Calculated properties

Task: estimate the DFT-r2SCAN result for Al-site Ti at the coincidence interface of RhAl(110) on O-terminated α-quartz SiO2(0001) (preferred site, area per solute 1.25 nm², surface cell ratio 10:6, relative rotation 0°, residual SiO2 strain 0.9% / -1.1%) (remark: an idealized interface, with no sites tried inside the SiO2; the partner has distorted).
Answer: closest Ti-O separation at the solute atom 1.83 Å, closest Ti-Rh separation at the solute atom 2.48 Å, Bader charge of solute Ti 1.69 e and Ti solute Voronoi volume 14.1 Å³